crystal	space group	functional	remark	result
Co2GaGe2	P-3m1	r²SCAN	-	cell length a 4.054 Å; lattice constant c 4.718 Å
Fe2 Ir1	Cmcm, orthorhombic	PET-OMat-S (machine-learned potential)	not the ground state	incompressibility 135 GPa